[Ti(PO4)(OH)3(H2O)]²⁻ dissolved in water, distorted octahedral, singlet, ligand bound by 2 phosphoryl O; ligand, in any protonation state: phosphate | B3LYP-D4/C-PCM with no outer waters | shortest bond length from Ti to the ligand's phosphoryl O: 1.990 Å | longest bond length from Ti to the ligand's phosphoryl O: 2.062 Å | shortest distance from Ti to a coordinated hydroxide oxygen: 1.855 angstrom | greatest titanium–oxygen distance to coordinated OH⁻: 1.876 angstrom | distance between titanium and the coordinated water oxygen: 2.412 angstrom